r2SCAN run on ordered In0.4Al0.6P (R-3m) finished: average DOS within approximately ±0.2 eV of the Fermi level = 0.387 states/eV per atom
PBEsol run on Ba2FeO2F2 (I4/mmm) finished: average DOS within approximately ±0.2 eV of the Fermi level = 0.337 states/eV per atom, spin polarization near EF = -75.61 %, VRH shear modulus G = 39.62 GPa, polycrystalline Young's modulus (Hill) = 101.9 GPa, second-order elastic constant C11 = 110.5 GPa, second-order elastic constant C12 = 51.72 GPa
r2SCAN run on MgNbGa2 (P4/mmm) finished: average DOS within approximately ±0.2 eV of the Fermi level = 0.451 states/eV per atom, average Fermi velocity = 6.067 10⁵ m/s, VRH shear modulus G = 62.21 GPa, polycrystalline Young's modulus (Hill) = 157.1 GPa, second-order elastic constant C11 = 168.0 GPa, second-order elastic constant C12 = 68.27 GPa
PBEsol run on WZrSi2 (P2_1/m), cell parameters taken from WTiSi2 finished: average DOS within approximately ±0.2 eV of the Fermi level = 0.393 states/eV per atom
MS2 run on AuIn5 (P4/mmm) finished: average DOS within approximately ±0.2 eV of the Fermi level = 0.470 states/eV per atom
PBEsol+SOC run on ordered PtCd0.5Zn0.5 (P4/mmm) finished: average DOS within approximately ±0.2 eV of the Fermi level = 0.236 states/eV per atom, average Fermi velocity = 10.23 10⁵ m/s
r2SCAN run on YO2 (P-1) finished: average DOS within approximately ±0.2 eV of the Fermi level = 0.484 states/eV per atom
HSE06 run on ScGeSe3 (Cmc2_1), +0.5% biaxial strain parallel to (010) finished: average DOS within approximately ±0.2 eV of the Fermi level = 0.189 states/eV per atom